Simulation summary

Within HSE06 on r²SCAN geometries, an In atom (bonded to 6 O; 3.74 Å from the defect) at an O vacancy holding two H (charge 0; as two H on metals; the missing O was bonded to 2 In and 1 Ga; nearest metals Ga at 1.9 Å, In at 2.0 Å, In at 2.1 Å, In at 3.4 Å and In at 3.8 Å) in non-crystalline In-Ga oxide of metal composition In:Ga = 2:1 (remark: such values missed their lab check, which had only other elements; a learned potential made the glass; the structure isn't a minimum in HSE06; includes a lasting rearrangement of the glass; the sign means little, as η is near 1) is found to have a C_Q (e²qQ/h) of ¹¹⁵In of 304 MHz.

An In atom (bonded to 6 O; to 5 O without the defect; 2.76 Å from the defect) at interstitial H (charge -1; as a hydroxyl; nearest metals In at 2.6 Å, In at 2.8 Å, In at 2.8 Å, In at 2.8 Å and In at 3.2 Å) in non-crystalline In-Zn oxide of metal composition In:Zn = 2:1 was studied in DFT (r2SCAN) (remark: such values missed their lab check, which had only other elements; a learned potential made the glass; it may ionize in a larger cell; metals trap two of the electrons, and in HSE06 such forms are almost never as stable as charge +1; includes a lasting rearrangement of the glass; the sign means little, as η is near 1), where its C_Q (e²qQ/h) of ¹¹⁵In equals -111 MHz and its quadrupole asymmetry parameter η equals 0.98.